At the HSE06 level, O-deficient site (V_O) with added N close to the a-SiO₂/a-InGaZnO₄ interface (in the amorphous InGaZnO₄, 2.2 Å away from interface 1) (remark: one site in one model; a lower structure may be missing; the passivant doesn't stay bonded at the defect; includes a wider rearrangement of the stack; an unsure charge correction; not checked against measurements) shows a passivation reaction energy (negative if exothermic) exchanging atoms with N2 molecules (Fermi level at mid-gap of amorphous InGaZnO4) of 1.19 eV and a passivation reaction energy (negative if exothermic) from NH3, releasing 3/2 H2 (Fermi level at mid-gap of amorphous InGaZnO4) of 2.30 eV.
At the r²SCAN level, an O vacancy with added N near the interface of monoclinic HfO₂(001) on amorphous SiO₂ (within monoclinic HfO₂, 0.5 Å away from interface no. 2) (remark: one site in one model; includes a wider rearrangement of the stack; not checked against measurements) shows a passivation reaction energy (negative if exothermic) exchanging atoms with N2 molecules (Fermi level at mid-gap of monoclinic HfO2) of -1.59 eV and a passivation reaction energy (negative if exothermic) from NH3, releasing 3/2 H2 (Fermi level at mid-gap of monoclinic HfO2) of -0.60 eV.